Simulation summary

compound & symmetry & case & method & remark & result \\
\hline
MnFeNi$_{2}$ intermetallic & P4/mmm, no. 123 & zinc replacing nickel, 1 out of 16 & DFT-PBEsol & - & density of states within about 0.4 eV of the Fermi level 0.996 states/eV per atom; net spin moment of the cell 0.000 μB; largest spin moment on one atom 2.807 μB \\
Ti2VGe2 & P4/mbm & (101) surface, 9.3 Å film & DFT (r2SCAN) & - & density of states within about 0.2 eV of the Fermi level 0.677 states/eV per atom \\
(11$\bar{2}$0)-oriented Al$_{2}$InPSb$_{2}$ surface & P3m1, no. 156 & 6.4 Å thick & hybrid DFT (HSE06) & - & electron affinity 4.60 eV \\
nickel indium tin antimonide Ni$_{6}$In$_{2}$SnSb & P$\bar{6}$m2, no. 187 & - & PET-OMat-S (machine-learned potential) & without LO-TO splitting & highest zone-center phonon frequency 282 cm⁻¹ \\
BGe$_{3}$Nb$_{5}$ & P6$_{3}$/mcm, no. 193 & neutral vacancy on the niobium sublattice (17-fold site), calculated in a cell of 36 atoms & hybrid DFT (HSE06) & - & density of states within about 0.4 eV of the Fermi level 0.372 states/eV per atom \\
scandium nitride Sc$_{5}$N$_{4}$ & R$\bar{3}$m, no. 166 & neutral vacancy on the scandium sublattice (site 1 of 3), N-rich limit, 36-atom supercell & DFT (r2SCAN) & - & formation energy 2.28 eV \\
Sc$_{2}$NiAg intermetallic & P4/mmm, no. 123 & (110) slab, 4.5 Å thick & DFT (r2SCAN) & - & density of states within about 0.2 eV of the Fermi level 0.933 states/eV per atom \\
Ti$_{2}$Ta$_{5}$ intermetallic & I4/mmm, no. 139 & - & DFT (r2SCAN) & - & lattice constant a 3.310 Å; lattice constant c 22.75 Å \\
yttrium iridium boride YIr$_{4}$B$_{4}$ & P4$_{2}$/n, no. 86 & sulfur replacing boron, 1 out of 16 & SCAN+rVV10 & doubtful: it includes the strain energy of another functional's geometry & substitution energy 1.16 eV \\
SnPtS2Se2 & Cm & sheet, 1 layer & HSE06+D3 & doubtful & electron affinity 4.32 eV \\
GeO$_{12}$Si$_{3}$Zn$_{4}$ & P$\bar{1}$, no. 2 & - & DFT-PBEsol & - & density 5.910 g/cm³; mean distance to the nearest neighbour 1.840 Å; lattice constant a 4.870 Å; lattice constant b 4.962 Å; lattice constant c 7.098 Å; mean distance from Ge to its 6 nearest neighbours 1.898 Å \\
titanium molybdenum carbide Ti$_{3}$MoC$_{4}$ & I4/mmm, no. 139 & - & DFT-PBEsol & - & bulk modulus 297 GPa \\
strontium yttrium sulfide Sr$_{2}$YS$_{3}$ & P$\bar{3}$m1, no. 164 & (11$\bar{2}$0) slab, 8.1 Å thick & HISS & - & density of states within about 0.2 eV of the Fermi level 0.345 states/eV per atom \\
Nb$_{3}$Ru$_{4}$Cu intermetallic & I4/mmm, no. 139 & - & PET-MAD-S 1.6 (machine-learned potential) & - & shear modulus (Hill average) 86.64 GPa; Young's modulus (Hill average) 226.8 GPa; elastic constant C11 326.6 GPa; elastic constant C12 142.3 GPa; elastic constant C13 129.2 GPa; elastic constant C33 326.2 GPa \\
Ca$_{2}$Pd$_{3}$Au intermetallic & R$\bar{3}$m, no. 166 & neutral gold-on-palladium antisite, 24-atom supercell, elemental reference states & DFT (r2SCAN) & - & formation energy -0.06 eV \\
strontium copper tantalum sulfide SrCuTaS$_{4}$ & P2$_{1}$/m, no. 11 & (100) slab, 11.1 Å thick & hybrid DFT (HSE06) & - & ionization potential 5.46 eV \\